Simulation summary

Compound; Case; Method; Remark; Result
free-standing (211) slab of antipolar orthorhombic (Pbca) HfO₂ with 2 cation layers; indices in the a, b, c = 10.0, 5.2, 5.0 Å setting, adsorbate-free; r2SCAN+rVV10; not checked against measurements; cation Bader charge averaged over cation layer 1 on both sides (layer 1 = outermost) 2.63 e
a free-standing (110) film of 8 cation layers cut from polar orthorhombic (Pca21) Hf0.5Zr0.5O2; polar axis c, Hf and Zr in alternate planes, at +1.5% biaxial strain, bare; r2SCAN+rVV10; not checked against measurements; "cation Bader charge averaged over cation layer 1 on both sides (layer 1 = outermost) 2.59 e; cation Bader charge averaged over cation layer 2 on both sides (layer 1 = outermost) 2.66 e; cation Bader charge averaged over cation layer 3 on both sides (layer 1 = outermost) 2.67 e; cation Bader charge averaged over cation layer 4 on both sides (layer 1 = outermost) 2.67 e"
free-standing (100) film of 8 cation layers cut from body-centred tetragonal (P42/mnm) ZnO; indices in the a, b, c = 5.5, 5.5, 3.3 Å setting, adsorbate-free; r2SCAN+rVV10; not checked against measurements; "cation Bader charge averaged over cation layer 1 on both sides (layer 1 = outermost) 1.26 e; cation Bader charge averaged over cation layer 2 on both sides (layer 1 = outermost) 1.27 e; cation Bader charge averaged over cation layer 3 on both sides (layer 1 = outermost) 1.27 e; cation Bader charge averaged over cation layer 4 on both sides (layer 1 = outermost) 1.27 e"
unsupported 8-cation-layer ZrO₂ (110) slab cleaved from the monoclinic P21/c phase; 39 Å² surface cell, 1 H₂O added to each of the top and bottom faces; r2SCAN+rVV10; not checked against measurements; "cation Bader charge averaged over cation layer 1 on both sides (layer 1 = outermost) 2.63 e; cation Bader charge averaged over cation layer 2 on both sides (layer 1 = outermost) 2.67 e; cation Bader charge averaged over cation layer 3 on both sides (layer 1 = outermost) 2.67 e; cation Bader charge averaged over cation layer 4 on both sides (layer 1 = outermost) 2.67 e"